First-principles data

## TiSi3C4 (space group P3m1), -1.5% uniaxial strain parallel to [11-20]
LDA results
volume: 10.7 Å³/atom

## Ti3MoSe4Te4 (space group P3m1)
rev-vdW-DF2 results
crystallographic density D_x: 6.149 g/cm3
mean nearest-neighbour distance: 2.651 Å
unit cell dimension a: 3.535 Å
unit-cell parameter c: 26.60 Å
Ti-site bond length averaged over the 6 nearest neighbours: 2.674 Å

## Mn3Ni3AsP2 (space group P-62m)
optB88-vdW results
remark: not the ground state
electronic DOS g(E_F): 0.766 states/eV per atom
DOS spin polarization near E_F: -44.98 %
maximum atom-resolved spin moment: 2.542 μB

## Cu6S2HCl (space group C2)
PBE+D4 results
remark: doubtful
hole eff. mass (directional harmonic avg.): 1.020 mₑ

## Hf5ZrN6 (space group P-62m), +1.5% uniaxial strain parallel to [0001]
CHGNet 0.3.0 (machine-learned potential) results
volume: 11.8 Å³/atom

## ZrHfO4 (space group Cmmm), constrained to the ZrGeO4 lattice
GW (G0W0 from PBE) results
calculated direct band gap: 5.726 eV

## CdZn2O3 (space group Imm2), -0.75% biaxial strain parallel to (100)
PBE+D4 results
remark: doubtful: the gap is so narrow that the bands may be crossed or inverted
calculated band gap E_g: 0.14 eV

## delta-MgB2H8, -0.5% biaxial strain parallel to (100)
MACE-MPA-0 (machine-learned potential) results
volume: 9.0 Å³/atom